Task: estimate the r²SCAN+rVV10 result for the reaction SbH3(g) → SbH2* + H* (dissociative adsorption; SbH2 goes to the Ge atom and H to the Sn atom) at neighbouring atoms of two dimers in one row (bare Ge and bare Sn) on clean Ge(001)-2×1 (2.56 nm² cell).
Answer: d(Sb–Ge) at the TS (bond formed) 2.64 Å, d(H–Sn) at the TS (bond formed) 2.05 Å, d(Sb–H) at the TS (bond cleaved) 1.98 Å and νi(TS), lower bound 597 1/cm